Computed values

crystal	theory	remark	0 K thermochemical threshold energy [eV]
gas-phase ion-pair formation e⁻ + HfCp(OMe)3 → Hf(OMe)3⁺ + Cp⁻ + e⁻	B2GP-PLYP-D3(BJ)//ωB97X-D3(BJ)	not checked against measurements	8.35